Computed values

With r2SCAN meta-GGA, we obtain for N_i migration along the (131) twin boundary of C54-phase TiSi2 (with a the shortest axis and c the longest) (remark: not checked against measurements) a segregation energy from the same defect in bulk TiSi2 (negative if bound) of -1.00 eV.